Calculated properties

- zinc-blende AlAs (F-43m), Be on Al's site next to O on As's site, charge 0, C3v symmetry: DFT-r2SCAN mean O–Al distance over 3 neighbors of the defect O atom in a 64-site cell with one k-point 1.930 Å, mean Be–As distance over 3 neighbors of the defect Be atom in a 64-site cell with one k-point 2.216 Å, net μ_spin 0 μ_B